First-principles data

We ran r2SCAN meta-GGA on the 90° Shockley partial dislocation on the basal plane in silicon carbide (space group P63mc) (4H polytype, Burgers vector 1/3⟨1-100⟩, line along ⟨11-20⟩, glide plane (0001), core structure: glide set, with the single-period reconstruction, dipole array with cores 19 Å apart) (remark: not checked against measurements) and found that its length of the shortest silicon-carbon bond at the Si core is 1.84 Å, its d_max(Si–C) at the Si core is 2.02 Å and its Si-Si bond length at the Si core is 2.39 Å.